Calculated properties

With r2SCAN + spin-orbit coupling, we obtain for MnCs<sub>2</sub>Po<sub>2</sub> in No. 72 an anisotropy constant K of 0.28 MJ/m³ and a magneto-crystalline anisotropy energy E<sub>MCA</sub> of 0.39 meV per magnetic atom.

Calculations on Ba3Ni in Cmmm with r2SCAN+rVV10 yield a density of states at the Fermi level of 0.74 per eV per atom and a band value of the electronic specific heat coefficient of 7.00 mJ/(mol K²).

Calculations on HgCu<sub>2</sub>GeSe<sub>3</sub>S in No. 8 with GW (G₀W₀@HSE06) yield a theoretical energy gap of 0.80 eV.

With DFT-r2SCAN, we obtain for Sn<sub>3</sub>Au in No. 139 a zz component of the Au electric-field-gradient tensor in its principal axis system of -25.0 ×10²¹ V/m², a gold electric field gradient (EFG) asymmetry parameter of 0.00, a size of the Au NMR quadrupolar coupling C<sub>Q</sub> of 331 MHz and a highest pure quadrupole resonance frequency of gold of 165 MHz.

With r2SCAN + spin-orbit coupling, we obtain for CuNi<sub>2</sub>Fe in No. 139 an anisotropy constant K of -0.36 MJ/m³ and a magneto-crystalline anisotropy energy E<sub>MCA</sub> of -0.033 meV per magnetic atom.

Calculations on LaMgCoGe2 in I-4m2 with DFT-r2SCAN yield a size of the Mg NMR quadrupolar coupling C<sub>Q</sub> of 1.45 MHz, a highest pure quadrupole resonance frequency of magnesium of 0.418 MHz, a zz component of the Co electric-field-gradient tensor in its principal axis system of 5.29 ×10²¹ V/m², a cobalt electric field gradient (EFG) asymmetry parameter of 0.74, a size of the Co NMR quadrupolar coupling C<sub>Q</sub> of 53.8 MHz and a highest pure quadrupole resonance frequency of cobalt of 10.8 MHz.

With DFT-r2SCAN, we obtain for Cu2ZnSiSeS3 in Cm a 1D u<sub>rms</sub>(Cu) at 0 K of 0.052 Å, a 1D u<sub>rms</sub>(Zn) at 0 K of 0.048 Å, a 1D u<sub>rms</sub>(Si) at 0 K of 0.047 Å, a 1D u<sub>rms</sub>(Se) at 0 K of 0.041 Å and a 1D u<sub>rms</sub>(S) at 0 K of 0.049 Å.

With r2SCAN+rVV10, we obtain for CaAs in No. 194 a zz component of the As electric-field-gradient tensor in its principal axis system of 33.3 ×10²¹ V/m² and an arsenic electric field gradient (EFG) asymmetry parameter of 0.00.